Calculated properties

crystal  system  theory  remark  adsorption energy for molecular (undissociated) adsorption, negative if favourable [eV]
amorphous SiO$_2$ with 4.1 OH/nm²  bis(ethylcyclopentadienyl)ruthenium adsorbed on a full inhibitor layer of trimethoxy(propyl)silane (bound by Si(nPr)(OMe)3 + H* → SiC5H13O2* + CH4O; 2.8 per nm²), 1.45 nm² surface unit cell  ωB97M-V//r²SCAN+rVV10  not checked against measurements; one patch of a glass that a learned potential made; the slab has a lower form  -0.73
amorphous Si$_3$N$_4$ with 4.3×10¹⁴ cm⁻² NH$_2$ and 4.3×10¹⁴ cm⁻² NH  MoF6 adsorbed, 1.16 nm² surface unit cell  optB88-vdW//r²SCAN+rVV10  not checked against measurements; one patch of a glass that a learned potential made; the slab has a lower form  -1.14